First-principles data

formula; space group; case; expt.; theory; result
AgPd5Te8; F-43m; -; -; r2SCAN meta-GGA; formation energy -0.3 eV atom⁻¹
KGe₂N₃; Cmc2₁, no. 36; -; -; HSE06 hybrid DFT; "theoretical minimum direct band gap 3.25 eV; theoretical band gap including spin-orbit coupling 3.25 eV"
BaZn₂O₃; Cmc2₁, no. 36; -; -; HSEsol; "theoretical minimum direct band gap 3.55 eV; theoretical density 6.02 g/cm³; decomposition energy (negative if stable) 9 meV atom⁻¹"
rhombohedral double perovskite Ba₂BiTaO₆; -; (112̄0) slab; -; r2SCAN+rVV10; ionization potential (IP) 5.8 eV
chalcopyrite MgGeP₂; -; Ga substituting for Ge; -; the study of a defect in DD-RSH-CAM (with r2SCAN's lattice and size correction); "donor ionisation energy EC − ED calculated with DD-RSH-CAM 1.95 eV; defect acceptor level above the VBM (DD-RSH-CAM) 0.29 eV; distance of the deepest charge transition level from the closer band edge, calculated with DD-RSH-CAM 0.29 eV"
stannite Cu₂HgGeS₄; I4̄2m, no. 121; -; -; r2SCAN+rVV10, with faces that a learned potential relaxed and DFT didn't; formation energy of a 5 nm nanoparticle from MLIP-relaxed slabs (no DFT relaxation) -0.294 eV atom⁻¹
BaZn(SeO₃)₂; P2₁/c, no. 14; -; BaZn(SeO3)2 (phase not stated): optical gap = 3.8 eV (monoclinic); HSE06 hybrid DFT; "theoretical minimum direct band gap 5.20 eV; theoretical band gap including spin-orbit coupling 5.12 eV"
BaMg5Cu2; Immm; -; -; r2SCAN meta-GGA; "shear modulus of elasticity 16 GPa; elastic modulus 43 GPa"
VFe₂Be; Fm3̄m, no. 225; -; -; r2SCAN meta-GGA; formation energy 0.0 eV atom⁻¹
Sr2OsH6; Fm-3m; -; -; r2SCAN+U ΔSCF, scaled to measurement; estimated lowest 4f→5d absorption energy of Ce³⁺ 3.11 eV
Na2CaSnS4; I-4; -; -; r2SCAN meta-GGA; theoretical bandgap energy 3.0 eV
SrIn₃; P6₃/mmc, no. 194; (101̄1) slab; -; DFT (PBEsol); surface energy γ 0.7 J/m²
β-Bi₂Ti₄O₁₁; -; -; -; r2SCAN meta-GGA; "self-trapped hole (STH) level above Ev 0.91 eV; self-trapping energy of the hole polaron 0.17 eV; STH level depth on oxygen 0.91 eV"
Ag18CoN6Se5O18; P3; (111) surface; -; r2SCAN meta-GGA; surface energy γ 0.5 J/m²
Tl₂Pt₂O₇; Fd3̄m, no. 227; -; -; HSE06 with spin-orbit coupling where it matters, at 300 K; n-type DOS effective mass md* at the HSE06 level 0.45 mₑ
CaBe2Ge2-type CeNi₂As₂; -; (100) slab; -; r2SCAN meta-GGA; surface energy γ 1.0 J/m²
BiThTe; P4/nmm; (001) surface; -; r2SCAN meta-GGA; work function Φ 3.7 eV
Mn4FeGa; Cm; (101) surface; -; r2SCAN meta-GGA; surface energy γ 1.8 J/m²
Sc₄NiIr₂; R3̄m, no. 166; -; -; r2SCAN meta-GGA; "theoretical density 8.08 g/cm³; decomposition energy (negative if stable) -9 meV atom⁻¹; atomization energy per atom 5.83 eV atom⁻¹; density of states at the Fermi energy 0.51 per eV per atom"
Cs₁₅RbTa₈I₄₈; F4̄3m, no. 216; -; -; r2SCAN+rVV10; "shear modulus of elasticity 6 GPa; elastic modulus 16 GPa"
LiTi2Ir3; P4/mmm; (110) surface; -; r2SCAN meta-GGA; work function Φ 4.5 eV
HfTi₂As; Cmcm, no. 63; -; -; r2SCAN meta-GGA; formation energy -0.8 eV atom⁻¹
Ba2Sb2O5; P21/m; -; -; HSE06 hybrid DFT; theoretical bandgap energy 3.4 eV
Y4AgSe3; R-3m; -; -; r2SCAN meta-GGA; bulk modulus B 76 GPa